Computed values

Crystal & System & Method & Remark & Result \\
\hline
isolated Fe adatom at the A step of stepped Zn(0001) (square microfacet) & - & r2SCAN+rVV10 & this method missed its lab check on barriers; the adatom is metastable, as it's lower once it enters or rearranges the surface; it may sink or react before it hops; a lower route may have been missed; probably depends on the cell's size & terrace hopping barrier, upper terrace 0.223 eV \\
F out-diffusion at the Rh(100) surface & initial state: most stable site 2.15–4.3 Å deep, final state: most stable subsurface site down to 2.15 Å, moving atom: the most weakly adsorbed of 6 F per cell (10.4 nm⁻²), others remain adsorbed & r2SCAN+rVV10 on rescaled rev-vdW-DF2 geometries & not checked against measurements; the saddle leads to a state with a displaced host atom; the saddle leads to a state with another adatom moved; not the effective barrier, as the route passes a lower minimum that would trap the atom & saddle-point energy relative to the initial site, ZPE not included 0.55 eV \\
(001)Si/SiO$_{2}$ structure at 1.5% equibiaxial compressive strain & Si atom (bonded to 3 Si at 2.36 to 2.38 Å; 0.0 Å from the defect's centre; 0.5 Å into the Si from the interface) at a Si dangling bond (backed by three Si) (charge -1; 0.5 Å into the Si from the interface) in a stack & HSE06 ΔSCF & atoms' shifts narrowly missed their lab check; one small model of the interface; the frozen core made Si's shifts 12% too large in test molecules & Si 2p core-level shift relative to the same atom in the defect-free structure -1.56 eV \\
gaseous SbCl3(OMe2) & name: trichloro(dimethyl ether)antimony & G0W0@ωB97X-D3(BJ)//ωB97X-D3(BJ) & not checked against measurements & ionization energy of occupied level 8, counted from the highest, degenerate levels grouped 13.6 eV; ionization energy of occupied level 9, counted from the highest, degenerate levels grouped 13.7 eV; ionization energy of occupied level 10, counted from the highest, degenerate levels grouped 14.3 eV; ionization energy of occupied level 11, counted from the highest, degenerate levels grouped 14.9 eV; ionization energy of occupied level 12, counted from the highest, degenerate levels grouped 17.0 eV; ionization energy of occupied level 13, counted from the highest, degenerate levels grouped 17.1 eV \\
GeH$_{3}$OCH$_{3}$ + CH$_{3}$OH → GeH$_{2}$(OCH$_{3}$)$_{2}$ + H$_{2}$ (gas-phase protonolysis) & - & PBE0-D3(BJ)//ωB97X-D3(BJ) & - & ΔH$_{rxn}$ at 298 K -30.3 kJ/mol \\
otherwise clean Si$_{0.5}$Ge$_{0.5}$(001)-2×1 with its in-plane lattice constant fixed to that of Si (strain −2.0%) & reaction Al(CH3)2* → AlCH3* + CH3* (decomposition of an adsorbed fragment; the group's CH3 moves to a surface Si atom that is three or more bonds from its site, and its Al atom bonds to a surface Si atom that is two bonds from its site) at the two atoms of one dimer (Si-Al(CH3)2 and Si-CH3), 2.36 nm² slab cell & transition-state theory on r2SCAN+rVV10 & this method missed its lab check on barriers; a state with two lone dangling bonds may have a lower, spin-polarized form; one random arrangement of the alloy; the surface rearranged as it relaxed & log10 k$_{IS}$→TS (k in s⁻¹, IS = start of the path) at 400 °C 9.1; log10 k$_{IS}$→TS (k in s⁻¹, IS = start of the path) at 600 °C 9.8; log10 k$_{IS}$→TS (k in s⁻¹, IS = start of the path) at 800 °C 10.3; log10 k$_{IS}$→TS (k in s⁻¹, IS = start of the path) at 1000 °C 10.6 \\
magnesium at the coincidence-lattice interface of rhodium (111) with the tantalum-terminated (0001) face of WC-type TaN & interfacial solute density of one atom per 1.00 nm², 16:13 surface cells in coincidence at 13.9°, TaN side strained by 1.5% and 1.5% & DFT-PBEsol & the same calculation in r2SCAN missed its lab check; an idealized interface, with no sites tried inside the TaN; the conductor would break within itself first & Rice-Wang embrittlement energy per solute atom, signed negative for embrittlers and positive for cohesion enhancers, solute ending up on the Rh fracture surface -0.73 eV \\
m-hafnium(IV) oxide & F$_{i}$–Y$_{Hf}$ pair, most stable configuration of each charge state & DFT-HSE06 & not checked against measurements & ΔE$_{form}$ at ε$_{vol}$ = -1.5% (hydrostatic), q = -2, E$_{F}$ at VBM 214 meV; ΔE$_{form}$ at ε$_{vol}$ = +1.5% (hydrostatic), q = -2, E$_{F}$ at VBM -169 meV; formation energy at -2% (001) biaxial strain relative to the unstrained crystal, charge state -2, Fermi level at the valence band maximum 377 meV; formation energy at +2% (001) biaxial strain relative to the unstrained crystal, charge state -2, Fermi level at the valence band maximum -278 meV; ΔE$_{f}$ (q = -2, E$_{F}$ = E$_{VBM}$) at -1% strain under uniaxial stress along [100] 82 meV; ΔE$_{f}$ (q = -2, E$_{F}$ = E$_{VBM}$) at +1% strain under uniaxial stress along [100] -79 meV \\